compound, system, theory, remark, "E_B(Mo 3d5/2) (E_F = 0, calibrated to one experimental line) [eV]", ΔBE(Mo 3d5/2) vs. the substrate peak [eV]
clean Mo(110) surface, "surface Mo atom (bonded to H and 10 Mo; level with the adsorbate-free surface's top heavy atom; one of 2 alike) beside the adsorbed product of the step BH3 → BH2* + H*, surface coverage 0.89 nm⁻²", RPBE ΔSCF on r2SCAN+rVV10 geometries, "its lab check passed, but had no case like this; the product may have lower forms", 227.71, -0.19